Computed values

formula  symmetry  system  functional  result
CaHfPt2  P4/mmm  -  WC  density of states within about 0.2 eV of the Fermi level 0.535 states/eV per atom; mean Fermi velocity 5.618 10⁵ m/s
CSi5  P3m1  at p = 6 GPa  GFN1-xTB (tight binding)  density of states within about 0.2 eV of the Fermi level 0.073 states/eV per atom
AlPd2ScSr  I-4m2  -  DFT (LDA)  density of states within about 0.2 eV of the Fermi level 0.681 states/eV per atom
CuTi5  Cmmm  fixed V5Cu cell  WC  density of states within about 0.2 eV of the Fermi level 1.490 states/eV per atom